Compound & Symmetry & Case & Method & Remark & Result \\
\hline
CaBa2TeO6 & - & (110) slab, ≈12 Å thick, O → Se substitution at the outermost O sites & SCAN+rVV10 & - & ionization energy 5.0 eV \\
(0 0 1)-oriented Ag5Pd2 surface & C2/c & slab thickness = 7.3 Å & HSE06 & - & work function 4.3 eV \\
(1 1 0)-oriented Mg3BN3 surface & P4/mmm & slab thickness = 8.7 Å & mTASK & - & electron affinity 0.9 eV \\
Pt4ScCa2Si3 & C222 & neutral interstitial O, relative to the pure elements, supercell of 30 atoms & HSE06 & doubtful: it includes the strain energy of another functional's geometry & defect formation energy -3.0 eV \\
SnGe7Si4 & Pm & - & WC & doubtful: it includes the strain energy of another functional's geometry & energy of formation 0.0 eV/atom \\
Sn2TiS2Se4 & Cm & P atom occupying a Se lattice site (site 1 of 4), 1 in every 12 substituted & r2SCAN-L & - & computed widest gap near the Fermi level 0.309 eV; computed gap between filled and empty levels 0.000 eV \\
Zn3BeSe4 & P-43m & As atom occupying a Se lattice site, 1 in every 16 substituted & PET-OMat-S (machine-learned potential) & - & substitution energy 1.6 eV \\
Zn3Pt12Nb & P4/mmm & neutral Pt-on-Zn antisite defect (site 2 of 2), 32-atom simulation cell & r2SCAN+SOC & - & density of states within about 0.4 eV of the Fermi level 0.725 states/eV per atom \\
coesite (SiO2) & - & Re atom occupying a Si lattice site (site 2 of 2), 1 in every 8 substituted & HSE06 & - & lattice constant a 7.406 Å; lattice constant b 12.35 Å; lattice constant c 7.367 Å; mean distance from the doped site to its 4 nearest neighbours 1.874 Å; change in volume per atom 3.814 % \\
CdCs2GeSO3 & P1 & - & PBEsol & - & energy of mixing from Cs2CdGeO4 and Cs2CdGeS4 in the I-4 structure 7.691 meV/atom \\
GaZnTiHf & I-4m2 & neutral Zn-on-Ti antisite defect, 32-atom simulation cell & PBEsol & - & density of states within about 0.4 eV of the Fermi level 0.713 states/eV per atom \\
TlLaI & P-3m1 & two-dimensional crystal, 1 layer thick & SevenNet-0+D3(BJ) (machine-learned potential) & - & energy of formation -1.0 eV/atom \\
SnInAuZr & Pmmm & neutral Au-site vacancy, relative to the pure elements, supercell of 32 atoms & optB88-vdW & doubtful: it includes the strain energy of another functional's geometry & defect formation energy 0.7 eV \\
Ga5RuHf & P4/mmm & neutral Ru-on-Ga antisite defect (11-fold site), relative to the pure elements, supercell of 28 atoms & PBEsol & - & defect formation energy 0.7 eV \\
(11-20)-oriented ordered Mg0.2Cd0.6Zn0.2Te surface & R3m & slab thickness = 6.8 Å & PBEsol & - & surface energy 0.3 J/m2 \\
GaZn2Ir2 & P4/mbm & Al atom occupying a Zn lattice site, 1 in every 12 substituted & PET-OMAD-S (machine-learned potential) & - & substitution energy -1.1 eV \\